Simulation summary

According to r2SCAN meta-GGA, ruthenium atom replacing aluminum at the Σ3 [1-10](111) symmetric tilt grain boundary in NiAl of CsCl type (solute replacing Al at 0.8 Å from the GB plane, coverage of 1 atom per 0.57 nm²) (remark: not checked against measurements) has an impurity segregation energy with respect to a substitutional lattice site in bulk NiAl (negative if bound) of -0.49 eV.